Q: What does mBEEF give for SnSi3 [Imm2] (-1.6% uniaxial strain along [001])?
A: The theoretical electronic band gap is 0.50 eV.

Q: What does r2SCAN+rVV10 give for B2PSb [R3m]?
A: The theoretical minimum direct energy gap is 1.174 eV.

Q: What does PET-MAD-S 1.6 (machine-learned potential) give for Y6Cd2AlIn3 [I4mm]?
A: The lowest zone-center optical phonon frequency (negative if imaginary) is 47.66 cm-1.

Task: estimate the PBEsol result for B7As2Sb5 [R3m].
Answer: V/N 16.6 A^3/atom

Task: estimate the r2SCAN result for Rb2SrMgSb2 [P-4m2].
Answer: CBM effective mass 0.17 m0

Task: estimate the PBEsol result for BaSrCaFeO5 [Imm2] (at 2 GPa) (remark: doubtful).
Answer: magnetic moment 0.31 μB/atom

Q: What does r2SCAN give for L12 NiAu3 [Pm-3m]?
A: The mass density is 17.08 g/cm3, the average distance from each atom to its closest neighbor is 2.816 Å, the a is 3.982 Å and the shortest Au nearest-neighbor distance is 2.816 Å.

Task: estimate the TASK result for NaAg3TiS4 [P-43m].
Answer: direction-averaged hole mass mh (harmonic mean) 0.750 m0